First-principles data

* orthorhombic ThTeF₂ (Pmmn, no. 59), gap: HSE06, wavelength: 589, thickness: 500: HSE06 (with PBE's spin-orbit coupling added) calculated Eg^dir − Eg (with SOC) 0.09 eV
* hexagonal KZnSb (P6̄m2, no. 187), gap: HSE06, wavelength: 589, thickness: 500: HSE06 (with PBE's spin-orbit coupling added) calculated Eg^dir − Eg (with SOC) 0.18 eV